Task: estimate the PBEsol ΔSCF on HSE06 geometries result for an O atom (bonded to 2 Si at 1.62 to 1.64 Å with an angle of 135°; 5.5 Å from the defect's centre; 3.7 Å into the amorphous SiO2 from the interface) at an O vacancy (charge -1; spin moment 1 μB; 0.5 Å into the monoclinic HfO2 from the interface) in a stack of monoclinic HfO2(001) on amorphous SiO2 (remark: atoms' shifts narrowly missed their lab check; one small model of the interface).
Answer: initial-state component of the O 1s CLS vs. the same atom in the defect-free cell -0.54 eV and ΔEB^final(O 1s), screening term only, vs. the same atom without the defect 0.02 eV

Q: What does rev-vdW-DF2 give for adsorbed CHCHCHCHCH on Ru(0001)?
A: The net Bader charge of the adsorbate is -0.82 e, the adsorption-induced work function change at a coverage of one adsorbate per 1.02 nm² is -0.85 eV and the ω_max of the adsorbate (harmonic) is 3063 cm^-1.

Task: estimate the HSE06 (partly with r2SCAN force constants) + T-matrix and Boltzmann transport result for the Si_{N} defect in c-BN (charge -1, no free-carrier scattering, 1e20 defects/cm³) (remark: the same calculation in r2SCAN missed its lab check on dopants that give free carriers).
Answer: phonon thermal conductivity at room temperature with the defect's mass mismatch but unchanged force constants 648 W/(m·K)

Q: What does scalar-relativistic r2SCAN give for an isolated pair of neutral Ru and Tl atoms (lowest electronic state found, classical scattering by the repulsive part of the potential, Tl striking Ru at rest, by laboratory energy) (remark: not checked against measurements)?
A: The nuclear stopping cross section per target atom at a projectile energy of 302 eV is 750 eV Å², the nuclear stopping cross section per target atom at a projectile energy of 907 eV is 1460 eV Å², the nuclear stopping cross section per target atom at a projectile energy of 3022 eV is 2800 eV Å² and the nuclear stopping cross section per target atom at a projectile energy of 9066 eV is 4740 eV Å².

Q: What does PBEsol + a Boltzmann size-effect model give for cubic Ni₂ZnGe (Fm3̄m) (averaged over orientations, single crystal with fully diffuse surfaces) (remark: not checked against measurements; its bulk resistivity comes from a calculation that missed its lab check)?
A: The 295 K resistivity of a 5 nm-thick film is 24.5 μΩ·cm, the 295 K resistivity of a 10 nm-thick film is 20.5 μΩ·cm, the 295 K resistivity of a 20 nm-thick film is 18.5 μΩ·cm and the 295 K resistivity of a 50 nm-thick film is 17.3 μΩ·cm.

Task: estimate the HSE06 hybrid DFT result for the Tiᵢ defect in monoclinic HfO₂ (P2₁/c) (net spin 0 μB at charge 0 and 1 μB at charge -1) (remark: the spin is unsure; a lower electronic state was found; the carrier changes its orbital on the way; from an extrapolated curve; such barriers missed their lab check, and real ones can be far lower).
Answer: Eb,n (classical, CC diagram, q = 0 before capture) 0.06 eV and Marcus barrier for electron capture in charge state 0 0.04 eV

Q: What does r2SCAN+rVV10 give for one Ar atom in amorphous silicon nitride with 20 at.% incorporated H (SiN:H, simulated as Si₄₄N₆₂H₂₆) (at one cell's lowest site, centred 2.05 Å from the nearest atom of the undisturbed glass, closest contact Ar to H 2.28 Å, at rest) (remark: the glass is a bond-switching model)?
A: The highest harmonic normal-mode frequency of the gas species with the glass network fixed is 190 cm^-1, the 2nd highest harmonic frequency of the guest (host atoms fixed) is 130 cm^-1 and the 3rd highest harmonic frequency of the guest (host atoms fixed) is 80 cm^-1.

Task: estimate the r2SCAN+rVV10 result for (cyclopentadienyl)indium adsorbed on a full inhibitor layer of (dimethylamino)trimethylsilane (bound by SiMe3(NMe2) + H* → SiC3H9* + C2H7N; 2.8 per nm²), less one molecule per cell, on OH-terminated amorphous SiO₂ (4.1 OH nm⁻²) (1.45 nm² cell) (remark: not checked against measurements; one patch of a glass that a learned potential made; the slab has a lower form).
Answer: E_ads of the molecule (negative = bound) -0.58 eV

Task: estimate the r2SCAN-D4//ωB97X-D3(BJ) result for the gas-phase electron-impact dissociative ionization CoClBr₂ + e⁻ → Cl⁺ + CoBr₂ + 2e⁻ (remark: not checked against measurements).
Answer: thermochemical threshold Eth(0 K) 15.63 eV

Task: estimate the HSE06 on r2SCAN geometries result for an O atom (bonded to 2 Ga and 1 Zn at 1.87 to 2.00 Å) in amorphous InGaZnO4 (cooled at 270 K/ps) (defect-free, quenched sample 3) (remark: such values missed their lab check; a learned potential made the glass).
Answer: C_Q (e²qQ/h) of ¹⁷O 5.67 MHz

Q: What does r2SCAN meta-GGA give for a freestanding nanowire (growth direction [111], diameter 1.65 nm) of cubic W (Im3̄m) (37 atoms per repeat) (remark: this method missed its lab check on elements' work functions)?
A: The work function Φ is 4.67 eV.

Q: What does r2SCAN meta-GGA give for O at the Σ5 (310)[001] symmetric tilt grain boundary in fcc Cu (one solute atom per 0.81 nm²) (remark: only its sign was checked against measurements)?
A: The Rice-Wang embrittlement energy per solute atom, signed negative for embrittlers and positive for cohesion enhancers, solute at its lowest-energy site on either fracture surface is -1.12 eV and the areal change in separation energy caused by the solute, for the most favorable site on either fracture surface is -0.22 J m⁻².

Q: What does r2SCAN+rVV10 give for the reaction SiH4(g) + Cl* → SiH3* + HCl(g) (exchange with a surface group; the two bonds swap partners) at a surface Ge atom next to Si on Cl-passivated Si(001)-(2×1) (2.36 nm² cell) (remark: not checked against measurements)?
A: The adsorption energy prior to reaction, negative for binding is -0.13 eV.

Task: estimate the r2SCAN+rVV10 result for 4-atom Ir cluster on a free-standing MoS₂ monolayer with 1/16 of the top-layer S atoms removed (lowest flat-lying form).
Answer: minimum Ir–Ir distance within the cluster 2.48 angstrom, nearest-neighbour distance to surface S 2.18 angstrom, Bader charge transfer from the cluster to the support (positive when the cluster loses electrons) 0.03 e, total Hirshfeld spin moment of the cluster 1.1 μB and E_adh, frozen free-cluster reference (positive = bound) 8.78 eV

Q: What does PBE0-D3(BJ)//ωB97X-D3(BJ) give for gaseous Fe(CO)3(NH3) (name: amminetricarbonyliron) (remark: not checked against measurements)?
A: The vertical ionisation energy (VIE) is 7.07 eV, the electron affinity (vertical) is 0.34 eV, the EA_ad is 0.63 eV and the vertical electron detachment energy of the anion is 1.12 eV.

Task: estimate the HSE06 on r2SCAN geometries result for an H atom (neighbours Ga at 1.55 Å (which has 3 O), Ga at 1.93 Å (4 O); nearest O at 2.42 and 2.47 Å) at an O vacancy holding one H (charge -1; as H on metal; the missing O was bonded to 3 Ga; nearest metals Ga at 1.3 Å, Ga at 1.6 Å, Ga at 2.6 Å, Ga at 3.5 Å and Ga at 3.5 Å) in amorphous Ga2O3 (remark: such values missed their lab check, which had only other elements; a learned potential made the glass; metals trap two of the electrons, and in HSE06 such forms are almost never as stable as charge +1).
Answer: electric quadrupole coupling constant C_Q of the ²H nucleus 0.103 MHz and quadrupole asymmetry parameter η 0.03